Crystal; Space group; Theory; Remark; Result
NbW₂Mo₉; Immm; DFT-LDA; -; density of states within about 0.4 eV of the Fermi level 0.596 states/eV per atom
TiAu₄; I4/m; optB88-vdW; -; density of states within about 0.4 eV of the Fermi level 0.771 states/eV per atom
Fe₃Ni₃SbAs₂; P6̄2m; r2SCAN meta-GGA; not the ground state; "density of states within about 0.4 eV of the Fermi level 0.581 states/eV per atom; spin polarisation near the Fermi level -26.89 %; highest zone-centre vibration of the computed cell 289.9 cm⁻¹; largest spin moment on one atom 2.955 μB"
Cu2HgSnSe2STe; Cm; PBEsol+D3(BJ); -; density of states within about 0.4 eV of the Fermi level 0.156 states/eV per atom